r2SCAN+rVV10 gives the (103) surface of AgCu2SbTe4 (I-42m) a surface energy of 0.45 J/m².
r2SCAN+rVV10 predicts that Cu<sub>2</sub>MgSiSe<sub>3</sub>S(1 1 1) surface (Cm) has a surface energy of 0.65 J/m².